First-principles data

With r2SCAN molecular dynamics, we obtain for the recoil ejection of HfCl from the surface of aminated monoclinic HfO2(001), with 3.8 bridging NH2 and 3.8 bridging OH per nm², then modified (NH2 replaced by Cl: 3.8 per nm²) (kick along the outward normal to the group HfCl as a whole with ligands that it shared with its neighbours, which has 5 Hf-O and 1 Cl-Hf bonds to the surface and whose Hf lies 2.26 Å below the highest atom, 1.06 nm² cell at 0 K, one trajectory after a recoil of 14.53 eV) (remark: may be off, as the trajectory didn't conserve energy well) a ΔE_pot at 173.23 fs of 9.74 eV, a ΔE_pot at 228.42 fs of 9.45 eV, a ΔE_pot at 277.06 fs of 9.77 eV and a ΔE_pot at 323.53 fs of 9.93 eV. With r2SCAN molecular dynamics, we obtain for one impact of a neutral 25 eV Ar atom on bare Si(111), with adatoms and rest atoms (2×2) (incident along the normal, on a line that passes 1.28 Å from Si 1.3 Å below the top and 1.35 Å from Si 1.8 Å below the top, slab at 0 K, depths below the host's highest atom, negative above it) (remark: one trajectory, not a mean) a ΔE_pot at 330.2 fs of 10.94 eV and a ΔE_pot at 540.2 fs of 7.40 eV.